{"formula": "Ge(100)-(2×1):H,OH with one of each on every dimer and all OH along the same edge of the row", "case": "C atom (in C2H5; bonded to 3 H and C) of reacted ZnEt2 (split into C2H6OZn (with OH from the slab, on O) and C2H5 (on Ge)), adsorbed at a surface density of 0.78 × 10¹⁴ per cm²", "xc": "r²SCAN ΔSCF on r²SCAN+rVV10 geometries", "remark": "its lab check passed, but had no case like this; other products may be lower", "C 1s BE (vs. E_vac of the adsorbate-free surface, one-point calibration to experiment) [eV]": 289.19}